First-principles data

Ni4YCs2Ge4 (I4/mmm) | r²SCAN+rVV10 | enthalpy of formation -0.39 eV per atom
MgSrB2O5 (P21/c) | r2SCAN meta-GGA | enthalpy of formation -2.96 eV per atom
In18TlSb5S36 (Pm) | HSEsol | enthalpy of formation -0.55 eV per atom
ThSr4O4N (I4/mmm) | r²SCAN+rVV10 | enthalpy of formation -2.74 eV per atom
KNaCaSnO4 (I-4) | HSE06 hybrid DFT | enthalpy of formation -1.92 eV per atom
YCsTe4 (I4/mcm) | r²SCAN+rVV10 | enthalpy of formation -1.13 eV per atom
Sc4C2SbHF (R3m) | r2SCAN meta-GGA | enthalpy of formation -1.32 eV per atom
BC2N (Pmm2) | r²SCAN+rVV10 | enthalpy of formation -0.51 eV per atom